DFT results

BN [P-6m2, #187] by r2SCAN+rVV10 → electron effective mass m* 0.73 m₀
Ta5Pt3 [Cmmm, #65] by r2SCAN → interband contribution to ε2 at 3 eV 14, interband contribution to ε2 at 5 eV 12